Simulation summary

According to DFT-PBEsol, the (11-20) surface of CsScMnBr6 (P312) (10.2 Å film) has an electron affinity (EA) of 3.7 eV.
According to DFT-r2SCAN, an ultrathin sheet of MnCr$_{2}$O$_{8}$ (P-3, no. 147) (1 layer) has an electron affinity (EA) of 7.2 eV.
At the vdW-DF2 level, the (010) facet of sanguite (KCuCl$_{3}$) (13.7 Å film) (remark: not the ground state) shows an electron affinity (EA) of 5.4 eV.
At the DFT-PBEsol level, an ultrathin sheet of AuCoF$_{6}$ shows an electron affinity (EA) of 7.3 eV.
According to HISS, CaAg$_{2}$SiSe$_{4}$ (100) (I222, no. 23) (3.5 Å film) has an electron affinity (EA) of 3.4 eV.
According to rMS-RPBEl, a (001) film of YScSb2 (about 8 Å thick ({110} on the underlying cubic axes), with As for the outermost Sb) has an electron affinity (EA) of 3.4 eV.
At the DFT (LDA) level, a neutral Sb$_{Sc}$ center (site 1 of 2) in a sheet of Sc$_{2}$Bi$_{2}$Sb$_{2}$Te$_{9}$ (30-atom cell) (remark: doubtful) shows an electron affinity (EA) of 4.5 eV.
According to DFT-PBEsol, HgIn$_{4}$As$_{4}$Se (11-20) (R3m, no. 160) (6.5 Å film) has an electron affinity (EA) of 4.5 eV.
According to HISS, SrSnO$_{3}$ (11-20) (R-3c, no. 167) (8.6 Å film) has an electron affinity (EA) of 3.9 eV.
At the vdW-DF2 level, Tl$_{4}$SSe (010) (C2/m, no. 12) (8.7 Å film) shows an electron affinity (EA) of 3.8 eV.
At the DFT-HSE06 level, Cd$_{3}$O$_{2}$Cl$_{2}$ (001) (P2$_{1}$/c, no. 14) (8.9 Å film) shows an electron affinity (EA) of 4.2 eV.
According to DFT-PBEsol, the (100) surface of KNa2VO4 (I-42m) (14.3 Å film) has an electron affinity (EA) of 2.7 eV.
According to LDA+U+SOC, the (0001) surface of Li2NiO2 (P-3m1) (4.9 Å film) has an electron affinity (EA) of 1.4 eV.
According to DFT-HSE06, ScBi$_{3}$O$_{6}$ (010) (P2$_{1}$/c, no. 14) (9.2 Å film) has an electron affinity (EA) of 2.7 eV.
At the BLYP level, the (110) surface of Cs2SrSn2S4 (C2/m) (7.9 Å film) shows an electron affinity (EA) of 2.1 eV.
At the rMS-RPBEl level, Ga$_{2}$Al$_{2}$AsSb$_{3}$ (010) (Cm, no. 8) (10.7 Å film) shows an electron affinity (EA) of 4.1 eV.
According to DFT-PBEsol, ZnTiO$_{3}$ (010) (Cmc2$_{1}$, no. 36) (6.8 Å film) has an electron affinity (EA) of 4.2 eV.
At the DFT-PBEsol level, hexagonal La$_{2}$O$_{3}$ (10-11) (11.8 Å film) shows an electron affinity (EA) of 1.1 eV. Experiment gives La2O3 (P-3m1) an electron affinity of 1.9 eV.
At the DFT-HSE06 level, GdTlSe$_{2}$ (11-20) (R-3m, no. 166) (4.1 Å film) shows an electron affinity (EA) of 2.8 eV.
According to TASK, an ultrathin sheet of SnZrO$_{3}$ (R-3, no. 148) (3 layers) has an electron affinity (EA) of 1.9 eV.
According to DFT (LDA), the (001) surface of Y2Te3 (Fddd) (6.4 Å film) has an electron affinity (EA) of 4.0 eV.
According to DFT-PBEsol, the (010) surface of Cd3Zn2SeTe4 (Imm2) (8.8 Å film) has an electron affinity (EA) of 4.0 eV.
According to DFT-HSE06, the (010) surface of orthorhombic-I HfO2 (Pbca) (5.0 Å film) has an electron affinity (EA) of 2.8 eV. In experiments on HfO2 (phase not stated), the electron affinity is 2.7 eV.
According to r²SCAN+D4, CaMg$_{2}$PBi (11-20) (P3m1, no. 156) (4.5 Å film) has an electron affinity (EA) of 2.9 eV.
At the HSEsol level, a slab cut parallel to the (110) plane of CaCuBi (about 9 Å thick, with Mg for the outermost Ca) shows an electron affinity (EA) of 3.9 eV.
According to DFT-r2SCAN, Ag$_{2}$GeTe$_{3}$ (110) (Cmc2$_{1}$, no. 36) (19.8 Å film) has an electron affinity (EA) of 4.6 eV.
At the DFT-PBEsol level, KAgSe (100) (P4/nmm, no. 129) (8.9 Å film) shows an electron affinity (EA) of 2.8 eV.
According to HISS, an ultrathin sheet of LiCrBr$_{4}$ (P2/m, no. 10) (2 layers) has an electron affinity (EA) of 4.9 eV.
At the DFT-PBEsol level, InGa$_{2}$AsSb$_{2}$ (100) (Imm2, no. 44) (8.6 Å film) shows an electron affinity (EA) of 4.0 eV.
At the DFT-HSE06 level, In$_{5}$P$_{4}$As (100) (I-4, no. 82) (9.3 Å film) shows an electron affinity (EA) of 3.3 eV.
According to r²SCAN+rVV10, the (100) surface of Na3CoO2 (P42/mnm) (13.9 Å film) has an electron affinity (EA) of 1.6 eV.
At the DFT-HSE06 level, the (11-20) surface of InTeS2 (R-3m) (3.8 Å film) (remark: doubtful) shows an electron affinity (EA) of 5.3 eV.